Computed values

Compound  Case  Method  Remark  Average initial-state O 1s core-level binding energy shift relative to the same atoms in the defect-free structure [eV]
underdense amorphous InGaZnO4 of density 5.53 g/cm³  11 O atoms (those within 4 Å of the defect) at an O vacancy (charge +2; the missing O was bonded to 3 Ga and 1 Zn; nearest metals Ga at 2.1 Å, Zn at 2.3 Å, Ga at 2.4 Å, Ga at 2.4 Å and Ga at 3.1 Å)  r2SCAN  not checked against measurements; a learned potential made the glass; without the cell's charged background, about 0.2 eV higher per unit of positive charge  0.54